the asymmetric 12.7° tilt grain boundary about [110], (-6 6 7)/(-7 7 5) in CsCl-type NiAl
functional: RPBE
remark: not checked against measurements
grain boundary energy: 0.96 J/m²

asymmetric 61.9° grain boundary (1 -5 5)/(-7 -1 1) (Σ17) in A15 Mo3Si
functional: DFT-r2SCAN
remark: not checked against measurements
grain boundary energy: 1.84 J/m²